Within HISS, H_i near HfO2/Ga-terminated GaAs(001) (0.1 Å into the GaAs from interface 2, the lower cation-terminated (001) face of GaAs against HfO2, bonded to 1 O at charge +1, bonded to 1 Ga + 1 Hf at charge -1) (remark: one site in one model; shallow levels aren't counted) is found to have an energetically favoured charge state with EF at the top of the GaAs valence band of 1 e and an equilibrium charge state with EF at the conduction band edge of GaAs of -1 e.